Computed values

crystal, space group, system, theory, remark, result
4H-SiC, -, "pair made of a C-on-Si antisite defect and a F atom occupying a C lattice site (CSi–FC), hk pair with h on the Si sublattice and k on the C sublattice, net magnetic moment 1 μB when the charge is 0 and 0 μB when it is -1", hybrid DFT (HSE06), -, transition level ε(0/−) measured from the VBM 2.89 eV; transition level ε(0/−) measured down from the CBM 0.25 eV
alpha-Al2O3, R-3c, "W on Al's site, net spin 0 μB at charge +3 and 1 μB at charge +2", HISS, a lower state was found; this method missed its lab check, transition level ε(3+/2+) measured from the VBM 2.68 eV; transition level ε(3+/2+) measured down from the CBM 6.76 eV
baddeleyite-type HfO₂, -, "pair made of a Nb atom occupying a Hf lattice site and a Sc atom occupying a Hf lattice site (NbHf–ScHf), energetically preferred configuration in each charge state", DFT (r2SCAN), not checked against measurements, transition level ε(0/−) measured from the VBM 3.38 eV; linear pressure coefficient of ε(0/-1) − E_VBM 21 meV/GPa; d[E_C − ε(0/-1)]/dP -16 meV/GPa
ordered Hf₀.₅Zr₀.₅O₂, "Pc, no. 7", "C atom occupying an O lattice site (CO), initial O site with Hf×2, Zr×2 at ⟨d⟩ = 2.19 Å, final O site after gaining an electron with Hf×2, Zr×2 at ⟨d⟩ = 2.19 Å, spin moment 0 μB at q = +4, 1 μB at q = +3, metastable configuration for q = +3", hybrid DFT (HSE06), it has rearranged away from the named sites, transition level ε(4+/3+) measured from the VBM 4.27 eV; transition level ε(4+/3+) measured down from the CBM 1.35 eV
beta-Ga2O3, C2/m, "interstitial O, net spin 0 μB at charge 0 and 1 μB at charge -1, in a metastable form at charge 0", HISS, one charge is never the lowest (negative U); this method missed its lab check, transition level ε(0/−) measured from the VBM 4.32 eV; transition level ε(0/−) measured down from the CBM 1.07 eV
zinc-blende ZnS, -, "pair made of a Na atom occupying a Zn lattice site and a Na atom occupying a Zn lattice site (NaZn–NaZn), energetically preferred configuration in each charge state", hybrid DFT (HSE06), the pair may not be bound; not checked against measurements, transition level ε(0/2−) measured from the VBM 1.04 eV; linear pressure coefficient of ε(0/-2) − E_VBM 5 meV/GPa; d[E_C − ε(0/-2)]/dP 58 meV/GPa
w-AlN, -, "pair made of a Hf atom occupying an Al lattice site and interstitial H (Hf_Al–Hᵢ), energetically preferred configuration in each charge state", DFT (r2SCAN), the pair may not be bound; not checked against measurements, transition level ε(2+/0) measured from the VBM 1.77 eV; linear pressure coefficient of ε(+2/0) − E_VBM 1 meV/GPa; d[E_C − ε(+2/0)]/dP 41 meV/GPa
diamond cubic Si, Fd-3m, "As on Si's site next to Sb on Si's site, net spin 1 μB at charge +1 and 0 μB at charge 0", DFT (r2SCAN), it has rearranged away from the named sites; the pair isn't bound at some charges; this method missed its lab check, transition level ε(+/0) measured from the VBM 0.67 eV; transition level ε(+/0) measured down from the CBM 0.10 eV